Calculated properties

Within r2SCAN+rVV10, Cu$_3$Mg$_3$HgSbO$_8$ (R-3m) is found to have a volume of 12.0 Å³ per atom. Within r2SCAN, Fe$_2$Al (P-3m1) is found to have a volume of 12.3 Å³ per atom. Ag$_5$Hf$_2$F$_{13}$ (P1) was studied in r2SCAN+rVV10, where its volume equals 14.0 Å³ per atom. Within PBEsol, Ni$_5$AlTe$_2$ (I4/mmm) is found to have a volume of 15.2 Å³ per atom. HgCdTeS (R3m) was studied in r2SCAN+rVV10, where its volume equals 29.7 Å³ per atom. Within r2SCAN, RuIr4 (I4/m) is found to have a volume of 14.1 Å³ per atom. Within r2SCAN, Nb$_2$GaN (Cmcm) is found to have a volume of 13.7 Å³ per atom. Ni$_3$In$_2$Al$_2$ (I4/mmm) was studied in r2SCAN, where its volume equals 14.6 Å³ per atom. Within r2SCAN+rVV10, BaCO$_3$·H$_2$O (Ama2) is found to have a volume of 12.3 Å³ per atom. Within r2SCAN, Ba$_3$MgSi$_2$O$_8$ (Fd-3) is found to have a volume of 16.7 Å³ per atom. Within r2SCAN+U, Sc$_3$IrMo$_4$O$_{16}$ (Immm) is found to have a volume of 11.4 Å³ per atom. Lu$_7$Pt$_{16}$Cu$_7$BeZn (Imm2) was studied in r2SCAN, where its volume equals 15.7 Å³ per atom.